We ran r2SCAN on an In atom (with a share of the trapped electrons; neighbours O at 2.16, 2.16, 2.29 and 2.34 Å; nearest metal In at 3.08 Å; 2.77 Å from the defect) at interstitial H (charge -1; as a hydroxyl; nearest metals Zn at 2.3 Å, In at 2.5 Å, In at 2.7 Å, In at 2.8 Å and In at 2.9 Å) in a-InZnO (In:Zn = 2:1) (remark: not checked against measurements; a learned potential made the glass; it may ionize in a larger cell; metals trap two of the electrons, and in HSE06 such forms are almost never as stable as charge +1; without the cell's charged background, about 0.2 eV higher per unit of positive charge; with the core hole its sign may differ) and found that its initial-state In 1s core-level binding energy shift relative to the In average in the defect-free film is 0.50 eV and its defect-induced initial-state shift in the In 1s binding energy of the same atom is 0.41 eV.

We ran ωB97X-D3(BJ) on the silylation channel of the gas-phase MoCl$_{5}$ + Si$_{2}$Cl$_{6}$ reaction leading to Mo(SiCl$_{3}$)Cl$_{4}$ + SiCl$_{4}$ (remark: an atom bridges the metal and another atom in the product) and found that its r(Mo–Si) for the bond formed in the first product is 2.50 Å, its Mayer bond order of the new Mo-Si bond in the first product is 0.90 and its Mo Hirshfeld charge (first product) is 0.51 e.

When HCHO* → CH$_{2}$* + O* on the Si/Ti-terminated C54-TiSi$_{2}$(131) surface (lattice parameters a < b < c) is calculated with harmonic transition-state theory on r2SCAN+rVV10//rev-vdW-DF2 (remark: the same calculation in rev-vdW-DF2 missed its lab check on barriers), the lg(k$_{fwd}$/s⁻¹) at 200 °C is 4.5, the lg(k$_{fwd}$/s⁻¹) at 300 °C is 6.0, the lg(k$_{fwd}$/s⁻¹) at 400 °C is 7.1, the log10 k$_{b}$ (s⁻¹ per site, unit coverages) at 300 °C is -9.9 and the log10 of the reaction probability per incident gas molecule at 300 °C is 0.0.

We ran LAK on r2SCAN geometries on a Ga atom (bonded to 5 O at 1.85 to 2.15 Å) in amorphous In-Ga-Zn oxide (In:Ga:Zn = 1:2:1) (defect-free, quenched sample 7) (remark: such values missed their lab check; a learned potential made the glass) and found that its C_Q(⁷¹Ga) is -23.1 MHz.

We ran HSE06 on Na at an interstitial site ($\mathrm{Na_{i}}$) in C-type La$_{2}$O$_{3}$ (remark: a lower state may be missing; this method missed its lab check) and found that its highest stable defect charge state is 1 e and its lowest stable charge state q is 0.00 e.

We ran HSE06 on r2SCAN geometries on a Zn atom (neighbours O at 1.91, 1.92 and 2.09 Å; H at 1.67 Å; nearest metal Zn at 2.69 Å; 1.67 Å from the defect) at interstitial H (charge -1; as H on metal; nearest metals Zn at 1.7 Å, Zn at 1.7 Å, Zn at 2.5 Å, Zn at 2.7 Å and In at 3.0 Å) in amorphous 2:1:3 indium-gallium-zinc oxide (remark: such values missed their lab check; a learned potential made the glass; usually not the lowest form at this charge; includes a lasting rearrangement of the glass; the sign means little, as η is near 1) and found that its electric quadrupole interaction constant C_Q(⁶⁷Zn) is -25.8 MHz and its EFG tensor asymmetry is 0.93.

We ran rev-vdW-DF2 on Al(CH$_{3}$CH(CH$_{2}$)CH$_{3}$)Cl* → Al(CH$_{3}$CH(CH$_{2}$)CH$_{3}$)* + Cl* on the Al-terminated D0_23-ZrAl$_{3}$(110) surface (remark: this method puts whole depositions too far uphill) and found that its reaction energy for separately adsorbed reactants and products is 0.03 eV.

We ran r2SCAN on HSE06 geometries on the Sc–N complex ($\mathrm{Sc_{Ga}}$–$\mathrm{N_{i}}$) in GaN (charge +1, spin 1, about Cs symmetry, nucleus: Sc with 6 N at 2.03 to 2.64 Å, part of the defect, 2.12 Å from the atom with the most spin) (remark: not checked against measurements) and found that its scandium-45 quadrupole coupling constant (QCC) is -40.9 MHz.

When the reaction Ru(Me-amd)2(CO)2* → Ru(Me-amd)2(CO)* + CO* on Al-terminated RuAl(100) precovered with 4.3 C2H5 per nm² (1.61 nm² cell, Me-amd: N,N'-dimethylacetamidinate) is calculated with r2SCAN+rVV10//rev-vdW-DF2 (remark: the same calculation in rev-vdW-DF2 missed its lab check on clean surfaces' barriers), the transition-state energy relative to the adsorbed reactant is 1.68 eV and the transition-state level on the energy profile, with the gas-phase reactant as zero is 0.54 eV.

We ran r2SCAN+rVV10 on an isolated slab with 5 metal-atom layers built from bulk Fm-3m ZrO$_{2}$ in the (111) orientation (2 H$_{2}$O(ads) per side per cell, cell area 45 Å²) (remark: not checked against measurements; the film left that phase as it relaxed, and what it became depends on the search; sensitive to the arrangement of H) and found that its size of the vacuum-level shift from one face to the other is 0.00 eV.

We ran LAK on r2SCAN geometries on a Zn atom (bonded to 4 O; to 5 O without the defect; 3.45 Å from the defect) at an O vacancy with one H 2.5 Å away (charge -1; as H on metal; the missing O was bonded to 2 In and 2 Zn; the metals nearest to the vacant site are In at 1.6 Å, In at 1.9 Å, In at 2.5 Å, Zn at 2.5 Å and Zn at 2.8 Å) in amorphous 5:1:6 indium-gallium-zinc oxide (remark: such values missed their lab check; a learned potential made the glass; it may ionize in a larger cell; metals trap two of the electrons, and in HSE06 such forms are almost never as stable as charge +1; includes a lasting rearrangement of the glass) and found that its electric quadrupole interaction constant C_Q(⁶⁷Zn) is 17.4 MHz.

When Si-Si scission by HF$_{2}$⁻(aq) (Si model cluster: SiH$_{2}$(SiH$_{3}$)-SiH$_{3}$) (etchant 1 mol dm⁻³, 1 additional explicit solvent water, associative mechanism) is calculated with PBE0-D3(BJ)/SMD//B3LYP-D4 (remark: this method missed its lab check; with so few waters the barrier may be far off), the overall free-energy barrier ΔG‡ (25 °C, largest climb from the reactants or any earlier minimum) is 115.1 kJ mol⁻¹ and the log10(k$_{Eyring}$/s⁻¹) per bond at 25 °C with 1 mol/L etchant is -7.4.

We ran r2SCAN on the N–vacancy complex ($\mathrm{N_{i}}$–$\mathrm{V_{Si}}$) in HfSi$_{2}$ [#63] (Si vacancy at Wyckoff 4c, nearest Si neighbor at 2.39 Å) (remark: not checked against measurements) and found that its defect formation energy relative to the lowest-energy N site at the Hf-rich limit where a native defect becomes spontaneous is 0.00 eV, its defect formation energy relative to the lowest-energy N site at the Si-rich limit where a native defect becomes spontaneous is 1.42 eV and its defect formation energy relative to the lowest-energy N site, with chemical potentials halfway between their extremes is 0.04 eV.

We ran HSE06 on Bi incorporated on the Si sublattice ($\mathrm{Bi_{Si}}$) in Si$_{2}$N$_{2}$O [#36] (charge-state-specific ground-state geometry) (remark: not checked against measurements) and found that its V$_{rel}$ (q = 0) is 13.7 Å^3.

When the ligand transfer F* + BF2Cl → Cl* + BF3, which hands Cl to a top La atom (originally bonded to 9 F) on (0001) LaF$_{3}$ surface (A = 1.33 nm² per surface cell) is calculated with transition-state theory on rev-vdW-DF2//r2SCAN+rVV10 (remark: r2SCAN+rVV10 missed its lab check on barriers; a higher saddle may lie on the way; a lower path may exist; the products lie above the transition state), the log10 k (k in s⁻¹) at 150 °C, starting from the adsorbed state is 9.8, the log10 k (k in s⁻¹) at 250 °C, starting from the adsorbed state is 10.5 and the log10 k (k in s⁻¹) at 350 °C, starting from the adsorbed state is 11.0.

When zinc blende Zn$_{0.67}$Mg$_{0.33}$O with S on 2.08% of the anion sites (σ = 0, single SQS configuration, Zn$_{32}$Mg$_{16}$O$_{47}$S) is calculated with HSE06 on r2SCAN+rVV10 geometries (remark: not checked against measurements), the ΔE relative to wurtzite is 32.0 meV per formula unit.